WV4 (No. 87), (001) biaxial strain, ε∥ = +2%, ε⊥ = 0; GGA-PBEsol; density of states within about 0.2 eV of the Fermi energy: 1.454 states/eV per atom; elastic strain energy: 15.79 meV per atom; average in-plane stress (tensile positive): 9.033 GPa
Sc6FeAg2 (Amm2), -0.8% biaxial strain in the (010) plane; DFT-LDA; density of states within about 0.2 eV of the Fermi energy: 1.466 states/eV per atom
WTi (No. 35), cell parameters taken from WMo; WC; density of states within about 0.2 eV of the Fermi energy: 1.358 states/eV per atom
MgLa2Co2 (No. 65), +1.2% uniaxial strain parallel to [001]; r²SCAN; density of states within about 0.2 eV of the Fermi energy: 0.730 states/eV per atom; spin polarization near the Fermi level: -22.03 %; largest local magnetic moment (spin contribution): 1.359 μ_B
IrCoAl2 (P4/mmm), on the lattice of IrCoGa2; r²SCAN; density of states within about 0.2 eV of the Fermi energy: 0.255 states/eV per atom; mean carrier speed at the Fermi energy: 5.775 10⁵ m/s; spin polarization near the Fermi level: 44.60 %; largest local magnetic moment (spin contribution): 0.674 μ_B
Au3In4Sn (No. 99); rev-vdW-DF2; density of states within about 0.2 eV of the Fermi energy: 0.342 states/eV per atom
BaMgAgGa (No. 160), uniaxial [0001] strain of +3.6%, laterally clamped; N12; density of states within about 0.2 eV of the Fermi energy: 0.724 states/eV per atom; mean carrier speed at the Fermi energy: 3.628 10⁵ m/s; stress along the uniaxial loading direction (positive for tension): 1.615 GPa
ordered Sn0.375Ge0.25Si0.375 (No. 156), under an applied pressure of 2 GPa; HSE; density of states within about 0.2 eV of the Fermi energy: 0.116 states/eV per atom
WRh3 (No. 221); r²SCAN; density of states within about 0.2 eV of the Fermi energy: 0.671 states/eV per atom; mean carrier speed at the Fermi energy: 4.134 10⁵ m/s
W2CrMn (Fm-3m), on the lattice of V2CrMn; SOGGA11; density of states within about 0.2 eV of the Fermi energy: 0.828 states/eV per atom; mean carrier speed at the Fermi energy: 3.357 10⁵ m/s; G_Hill: 137.0 GPa; VRH Young's modulus: 365.4 GPa; elastic constant C11: 554.0 GPa; elastic constant C12: 270.4 GPa
NiSe2 (nickel diselenide) (No. 194); DFT-LDA; density of states within about 0.2 eV of the Fermi energy: 0.594 states/eV per atom
Nb2Se3 (P21/m), +2.4% biaxial strain in the (100) plane; optB88-vdW; density of states within about 0.2 eV of the Fermi energy: 0.538 states/eV per atom